At the DFT-LDA level, ordered Ga₀.₅Al₀.₅As₀.₂₅Sb₀.₇₅ (space group P3m1) shows a density of states within about 0.2 eV of the Fermi energy of 0.035 states/eV per atom, a GH of 33.20 GPa, a modulus of elasticity (Hill average) of 83.80 GPa, an elastic stiffness coefficient c11 of 105.8 GPa, an elastic stiffness coefficient c12 of 38.82 GPa and an elastic stiffness coefficient c13 of 27.60 GPa.
At the r2SCAN+rVV10 level, RuHfY₄ (space group P4/mmm) (on the lattice of Sc4HfRu) shows a density of states within about 0.2 eV of the Fermi energy of 0.930 states/eV per atom.
At the r²SCAN level, CuCaP (space group P6₃/mmc) shows a density of states within about 0.2 eV of the Fermi energy of 0.087 states/eV per atom.
According to HISS+SOC, BaMgAg2Al2 (space group P-3m1) has a density of states within about 0.2 eV of the Fermi energy of 0.371 states/eV per atom.
At the GGA-PBEsol level, Mo₇Ta (space group Cmmm) shows a density of states within about 0.2 eV of the Fermi energy of 0.566 states/eV per atom, a GH of 115.2 GPa, a modulus of elasticity (Hill average) of 302.8 GPa, a Poisson's ratio (Voigt–Reuss–Hill average) of 0.314, a longitudinal wave velocity of the polycrystalline aggregate of 6.119 km s⁻¹ and a polycrystalline transverse sound velocity of 3.184 km s⁻¹.
At the HSEsol level, AlIrCoTa (space group Pmmm) (on the lattice of TaRuIrAl) shows a density of states within about 0.2 eV of the Fermi energy of 0.256 states/eV per atom, a DOS spin polarization near EF of 46.72 % and a largest single-site spin moment (m_max) of 1.795 Bohr magnetons.
According to r²SCAN, Zn₂TiSb (space group I-4m2) has a density of states within about 0.2 eV of the Fermi energy of 0.475 states/eV per atom, a ⟨vF⟩ of 4.063 10⁵ m/s, a ħω_p (directional average) of 3.830 eV, an intraband plasma energy for polarisation parallel to the basal plane of 4.090 eV, an unscreened plasma frequency along c of 3.246 eV and a ρ × λ (directional average) of 16.29 10⁻¹⁶ Ω m².
At the MS-PBEl level, Bi₂SnZn (space group I-42d) (+1.5% uniaxial strain along [001], other dimensions held) shows a density of states within about 0.2 eV of the Fermi energy of 0.111 states/eV per atom.
At the HSE level, NbTa₂VC₄ (space group P4/mmm) (on the lattice of TiTa2NbC4) shows a density of states within about 0.2 eV of the Fermi energy of 0.348 states/eV per atom.
According to DFT-LDA, TiHf₂N₂ (space group R-3m) (+3.38% shear strain between [0001] and [1-100]) (remark: doubtful: the average over energy may be far from the value at the Fermi level itself, and can even change the other way) has a density of states within about 0.2 eV of the Fermi energy of 0.507 states/eV per atom.
At the HISS+SOC level, Ti₄PAsBiSb (space group P2/m) (+3% biaxial strain in the (001) plane) shows a density of states within about 0.2 eV of the Fermi energy of 0.370 states/eV per atom, a strain energy of 19.22 meV per atom and a mean in-plane stress (negative in compression) of 5.329 GPa.
At the LDA (VWN) level, Sn₂Co (space group I4/mcm) (-1.2% uniaxial strain along [100]) shows a density of states within about 0.2 eV of the Fermi energy of 0.506 states/eV per atom.